DFT results

Compound  Space group  Method  Remark  Result
Sc3PtGa5  P-62m  r2SCAN+D3(BJ)  -  volume 17.1 A^3/atom
ordered Zn0.25Hg0.75S0.5Te0.5  R3m, rhombohedral  vdW-DF2  without LO-TO splitting  highest-frequency Γ mode without LO–TO splitting 228 1/cm